Calculations on the (100) surface of La2TaVO6 (P21/c) with r2SCAN yield a surface energy per unit area of 0.93 J m-2. With r2SCAN, we obtain for the Ta4O9(010) surface (C2/c) a surface energy per unit area of 1.28 J m-2.